Calculated properties

WC predicts that K$_2$AgAuO$_4$ (space group P$\bar{1}$, No. 2) (remark: doubtful: it includes the strain energy of another functional's geometry) has an energy of mixing from KAgO2 and KAuO2 in the P21/c structure of -2.987 meV/atom.